Computed values

O₃PbW in Pm-3m, cubic / r²SCAN (remark: without LO-TO splitting) / top zone-centre optical mode: 569 cm-1
GaIn₂P₂Sb in P3m1, trigonal / GGA-PBEsol (remark: without LO-TO splitting) / top zone-centre optical mode: 319 cm-1
SSc₂ in I4/mmm, tetragonal / GGA-PBEsol (remark: without LO-TO splitting) / top zone-centre optical mode: 303 cm-1
CdRh₂Zr₃ in Fmmm, orthorhombic / GGA-PBEsol (remark: without LO-TO splitting) / top zone-centre optical mode: 236 cm-1
ordered Ba₀.₅Ca₀.₅As in P-6m2, hexagonal, ε = +2% along [1-100], all other strain components zero / GGA-PBEsol (remark: without LO-TO splitting) / top zone-centre optical mode: 220 cm-1
Sr2SeH2 in I4/mmm, +4.5% shear strain between [110] and [001] / r²SCAN (remark: without LO-TO splitting) / top zone-centre optical mode: 960 cm-1
TiO in P-62m / HSE (remark: without LO-TO splitting) / top zone-centre optical mode: 605 cm-1
Ba₂Br₅ in Ibam, orthorhombic / GGA-PBEsol (remark: without LO-TO splitting) / top zone-centre optical mode: 155 cm-1
InTe in P-3m1, trigonal / r2SCAN+D3(BJ) (remark: without LO-TO splitting) / top zone-centre optical mode: 205 cm-1
FeTa₅ in Cmmm, orthorhombic / HISS (remark: without LO-TO splitting) / top zone-centre optical mode: 236 cm-1
Sn3ZrS7Te in P3m1 / rVV10 (remark: without LO-TO splitting) / top zone-centre optical mode: 324 cm-1
CdAgRhH6 in F-43m / PET-OMAD-S (machine-learned potential) (remark: without LO-TO splitting) / top zone-centre optical mode: 1941 cm-1
GaAl2PSb2 in Imm2 / GGA-PBEsol (remark: without LO-TO splitting) / top zone-centre optical mode: 420 cm-1
Al₄AsN₃ in Pmm2, orthorhombic / HSE (remark: without LO-TO splitting) / top zone-centre optical mode: 691 cm-1
AlF₆LiRb₂ in P-3m1, trigonal, (11-20)-plane biaxial strain: -1% / r²SCAN (remark: without LO-TO splitting) / top zone-centre optical mode: 722 cm-1
ordered SnS₁.₅Se₀.₅ in P-1, triclinic / CHGNet 0.3.0+D3(BJ) (machine-learned potential) (remark: without LO-TO splitting) / top zone-centre optical mode: 277 cm-1
Nb₂TaTi in F-43m, cubic / r²SCAN (remark: without LO-TO splitting) / top zone-centre optical mode: 207 cm-1
Co3PtN in Pm-3m / HSE (remark: without LO-TO splitting) / top zone-centre optical mode: 618 cm-1
CaH₂Pt in R-3m, rhombohedral / PET-MAD-S 1.6 (machine-learned potential) (remark: without LO-TO splitting) / top zone-centre optical mode: 2147 cm-1
BGa₃N₂P₂ in P-4m2, tetragonal / HSE (remark: without LO-TO splitting) / top zone-centre optical mode: 738 cm-1
ordered In₀.₂₅Ga₀.₇₅P₀.₂₅As₀.₇₅ in R3m, rhombohedral, +2% strain applied along the [1-100] axis / GGA-PBEsol (remark: without LO-TO splitting) / top zone-centre optical mode: 324 cm-1
MnFe2Pt3 in P4/mmm / HSE03 (remark: not the ground state; doubtful: the result may have an error that comes from the set-up or the analysis; without LO-TO splitting) / top zone-centre optical mode: 196 cm-1
InAl4P4Sb in R3m, +1.5% uniaxial strain along [11-20] / r²SCAN (remark: without LO-TO splitting) / top zone-centre optical mode: 463 cm-1
Sn2GeSi in C2, +2.4% uniaxial strain along [100], other dimensions held / GFN1-xTB (tight binding) (remark: without LO-TO splitting) / top zone-centre optical mode: 429 cm-1
AlBaZn₂ in Fm-3m, cubic / MACE-MPA-0 (machine-learned potential) (remark: without LO-TO splitting) / top zone-centre optical mode: 144 cm-1
Hg₄Se₄SnTe₂Zn in Cm, monoclinic, P = 4 GPa / r²SCAN (remark: without LO-TO splitting) / top zone-centre optical mode: 239 cm-1
Se₆Si₂Ti in P-31m, trigonal / MACE-MPA-0 (machine-learned potential) (remark: without LO-TO splitting) / top zone-centre optical mode: 261 cm-1
AlC₂Hf in P4/mmm, tetragonal / GGA-PBEsol (remark: without LO-TO splitting) / top zone-centre optical mode: 660 cm-1
CdNScY₂ in P4/mmm, tetragonal / PET-OMAD-S (machine-learned potential) (remark: without LO-TO splitting) / top zone-centre optical mode: 417 cm-1
HgP₂ in P6₃/mmc, hexagonal, P = 4 GPa / rVV10 (remark: without LO-TO splitting) / top zone-centre optical mode: 508 cm-1
CGe2Si5 in P3m1, +2.25% shear strain between [11-20] and [1-100] / MACE-MPA-0 (machine-learned potential) (remark: without LO-TO splitting) / top zone-centre optical mode: 474 cm-1
NSnSr in P4/nmm, tetragonal / PET-OMAD-S (machine-learned potential) (remark: without LO-TO splitting) / top zone-centre optical mode: 620 cm-1